{"compound": "Co diffusion along the Σ7 (0001) twist grain boundary in hcp Ru", "method": "r2SCAN", "remark": "this method missed its lab check", "segregation energy referenced to the solute's lowest-energy site in bulk Ru (negative values favor segregation) [eV]": -0.33}